Computed values

[optB86b-vdW+U] Rb2MnI4 in I4/mmm, -2.25% biaxial strain in the (001) plane, other dimensions held: largest spin moment on one atom = 4.569 μB
[r²SCAN+rVV10] MnAlF5 in Immm, +2.4% biaxial strain in the (100) plane, other dimensions held: largest spin moment on one atom = 4.419 μB, energy relative to the unstrained cell = 11.19 meV/atom, mean in-plane stress, positive in tension = 5.833 GPa; vs experimental value: unstrained MnAlF5 (phase not stated): ordered moment = 4.05 μB (for Mn, 1.2 K)
[DFT-HSE06] CdNiC2O6 in R-3, -2% biaxial strain in the (0001) plane: largest spin moment on one atom = 1.769 μB, energy relative to the unstrained cell = 6.321 meV/atom, mean in-plane stress, positive in tension = -4.962 GPa
[DFT-HSE06] NiBa₃O₄ in R3̄c, No. 167, -2.4% [112̄0] uniaxial strain: largest spin moment on one atom = 1.509 μB, energy relative to the unstrained cell = 3.641 meV/atom, uniaxial stress, positive in tension = -2.721 GPa